First-principles data

When Ni2AgGa2 (P4/mbm) is calculated with r2SCAN, the formation energy is -0.23 eV atom⁻¹. When Sc4ZrGa5 (P4/mmm) is calculated with r2SCAN, the average volume per atom is 18.6 Å3/atom. We ran r2SCAN on Zr2TiNiPd3As4 (Pm) and found that its mean Bader atomic volume of zirconium is 13.7 Å³, its mean Bader atomic volume of titanium is 10.7 Å³, its mean Bader atomic volume of nickel is 12.9 Å³, its mean Bader atomic volume of palladium is 18.3 Å³ and its mean Bader atomic volume of arsenic is 20.8 Å³. When Pd3Pt7Cu2 (P2/m) is calculated with r2SCAN, the dNN(Pt–Pt) is 2.49 Å, the NN Pt–Cu separation is 2.54 Å and the dNN(Pd–Pd) is 2.71 Å.